Simulation summary

MACE-MPA-0 (machine-learned potential) predicts that Cu2ScO4 (I41/a) has a B0 of 168 GPa.
MS2 gives NbAuAl (I4mm) an enthalpy of formation of -0.36 eV per atom.
DFT (r2SCAN) gives Ta2Ti2Ru (I4/mmm) a density of states within about 0.2 eV of the Fermi energy of 1.232 states/eV per atom, a Hill shear modulus of 70.19 GPa, an E_VRH of 185.9 GPa, a C11 of 266.7 GPa, a C12 of 160.8 GPa and a C13 of 141.7 GPa.
PET-OMat-S+D3(BJ) (machine-learned potential) gives InZn2AgSe4 (I-42m) (-1.5% equibiaxial strain in (001)) a strain energy per atom of 1.824 meV per atom and an avg. in-plane stress (+ = tension) of -0.791 GPa.
DFT (r2SCAN) gives rubidium hexafluorotantalate (Fm-3m) (uniaxial strain ε = +1% along [111]) a volume of 26.3 Å3/atom.
r²SCAN+rVV10 predicts that Ti2WNi (Immm) has a volume of 14.4 Å3/atom.
SevenNet-l3i5 (machine-learned potential) gives LiEu4Ba (P4/mmm) a lowest q = 0 optical phonon frequency ν_opt (minus sign if imaginary) of 25.92 cm⁻¹.
DFT (r2SCAN) gives CuAuLi2Te2 (P-6m2) an enthalpy of formation of -0.51 eV per atom.
DFT (r2SCAN) gives Heusler FeCo2Ge (Fm-3m) (+0.8% uniaxial strain along [111]) a lowest q = 0 optical phonon frequency ν_opt (minus sign if imaginary) of 208.7 cm⁻¹.
DFT (PBEsol) gives Al2BeTe3Se (P1) ([100] axis strained by +3%, remaining dimensions unchanged) a static εr of 10.1.
r²SCAN+rVV10 gives Sn4Te4SeS (P2/m) a cell length a of 7.174 angstrom, a lattice parameter b of 4.160 angstrom, a cell parameter along the c axis of 10.14 angstrom, a mass density of 6.225 g cm⁻³, a ⟨dNN⟩ of 2.919 angstrom and a β angle of the conventional unit cell of 104.9 degrees.
DFT (LDA) gives InScTe2 (Cm) a calculated band-gap energy of 0.00 eV.
DFT (r2SCAN) predicts that HgMg3S4 (P-43m) (at p = 4 GPa) has a volume of 22.0 Å3/atom.
GW (G₀W₀@r²SCAN) gives AgCd2GaTe4 (I-42m) a calculated band-gap energy of 1.45 eV.
PET-MAD-S 1.6 (machine-learned potential) predicts that LiMgPtBi (F-43m) (remark: without LO-TO splitting) has a top zone-centre optical mode of 294 cm⁻¹.
LAK gives SnHg2GeAs4 (I-4) (remark: doubtful: it includes the strain energy of another functional's geometry) an enthalpy of formation of 0.09 eV per atom.
DFT (r2SCAN) gives Mg3InSc4Ni2 (Amm2) a volume of 19.8 Å3/atom.
HLE17 gives PbCaSe2 (R-3m) a calculated band-gap energy of 2.23 eV.
DFT (PBEsol) predicts that CoPt3Ni4 (P4/mmm) has a B0 of 247 GPa.
DFT (PBEsol) predicts that BiGaSr2O6 (C2/m) (at the lattice parameters of Sr2AuBiO6) (remark: doubtful) has a static εr of 18.9.
N12 predicts that LuNaO2 (P63/mmc) (remark: without LO-TO splitting) has a top zone-centre optical mode of 513 cm⁻¹.
r²SCAN+D4 gives SrZn2GaSi (I4mm) (+0.8% uniaxial strain along [100]) a volume of 19.3 Å3/atom.
PBEsol+DMFT gives VLa2MgO6 (R-3) a highest long-lived on-site d-electron moment in the paramagnetic (PM) phase of 0.966 Bohr magnetons and a maximum instantaneous local moment of a d shell of 1.519 Bohr magnetons.
r²SCAN+rVV10 predicts that Ga3AlP2Bi2 (P3m1) (remark: doubtful: it includes the strain energy of another functional's geometry) has an enthalpy of formation of -0.13 eV per atom.